Task: estimate the r²SCAN+rVV10 result for LiMg2P2 (I4/mmm).
Answer: density of states within about 0.2 eV of the Fermi energy 0.388 states/eV per atom

Task: estimate the AM05 result for YB6 (Pm-3m, cubic).
Answer: density of states within about 0.2 eV of the Fermi energy 0.121 states/eV per atom

Task: estimate the PBEsol result for TaRuRhCu (P4mm, tetragonal) (on the lattice of TaRuRhAl).
Answer: density of states within about 0.2 eV of the Fermi energy 0.528 states/eV per atom, average band velocity magnitude at E_F 3.791 10⁵ m/s, isotropically averaged Drude plasma energy 4.117 eV, ω_p (basal plane) 4.496 eV, c-axis unscreened plasma energy 3.228 eV and direction-averaged ρλ 14.29 10⁻¹⁶ Ω m²

Task: estimate the PBE result for alpha-Sn (+1.2% biaxial strain in the (111) plane).
Answer: density of states within about 0.2 eV of the Fermi energy 0.092 states/eV per atom, E(ε) − E(0) 1.796 meV atom⁻¹ and mean in-plane stress (negative in compression) 0.826 GPa

Task: estimate the PBE result for rock-salt TiC (Fm-3m) (+2.4% biaxial strain in the (001) plane, other dimensions held).
Answer: density of states within about 0.2 eV of the Fermi energy 0.154 states/eV per atom, average band velocity magnitude at E_F 5.622 10⁵ m/s, E(ε) − E(0) 21.42 meV atom⁻¹ and mean in-plane stress (negative in compression) 13.16 GPa

Task: estimate the PBEsol result for Heusler LuNi2Sn (Fm-3m, cubic).
Answer: density of states within about 0.2 eV of the Fermi energy 0.638 states/eV per atom, average band velocity magnitude at E_F 3.986 10⁵ m/s, G_VRH 47.17 GPa, Hill Young's modulus E_H 126.7 GPa, C11 186.9 GPa and C12 108.1 GPa

Task: estimate the optB86b-vdW result for B2 IrAl (Pm-3m) (-1.5% biaxial strain in the (001) plane, other dimensions held).
Answer: density of states within about 0.2 eV of the Fermi energy 0.255 states/eV per atom, isotropically averaged Drude plasma energy 4.367 eV, ω_p (basal plane) 4.255 eV, c-axis unscreened plasma energy 4.581 eV, direction-averaged ρλ 23.34 10⁻¹⁶ Ω m² and bulk resistivity × MFP, basal plane 26.40 10⁻¹⁶ Ω m²

Task: estimate the PBEsol result for Mo2PtCu (P4mm, tetragonal).
Answer: density of states within about 0.2 eV of the Fermi energy 0.740 states/eV per atom and average band velocity magnitude at E_F 2.765 10⁵ m/s

Task: estimate the PBE result for hexagonal ReB2 (P6_3/mmc, hexagonal).
Answer: density of states within about 0.2 eV of the Fermi energy 0.218 states/eV per atom

Q: What does rev-vdW-DF2 give for BaPt2 (Fd-3m)?
A: The density of states within about 0.2 eV of the Fermi energy is 0.619 states/eV per atom.

Task: estimate the PBE result for ScH2 (Fm-3m, cubic) (on the lattice of TiH2).
Answer: density of states within about 0.2 eV of the Fermi energy 0.195 states/eV per atom and average band velocity magnitude at E_F 6.371 10⁵ m/s

Q: What does PBEsol give for hcp Hf (P6_3/mmc, hexagonal)?
A: The density of states within about 0.2 eV of the Fermi energy is 0.790 states/eV per atom, the average band velocity magnitude at E_F is 3.953 10⁵ m/s, the G_VRH is 56.65 GPa, the Hill Young's modulus E_H is 146.0 GPa, the C11 is 190.5 GPa and the C12 is 75.25 GPa.
In the lab, it shows a shear modulus of 56 GPa (hcp, polycrystal, 298 K), a Young's modulus of 137.9 GPa (typical value, varies with source and treatment), a C11 of 181.1 GPa (single crystal, 298 K) and a C12 of 77.2 GPa (single crystal, 298 K).